Simulation summary

rubidium osmium oxide Rb2OsO3 [P6_3/m, no. 176] by HSE → calculated band gap 3.23 eV
MnRh7 intermetallic [Fm-3m, no. 225] by HSE → calculated band gap 0.00 eV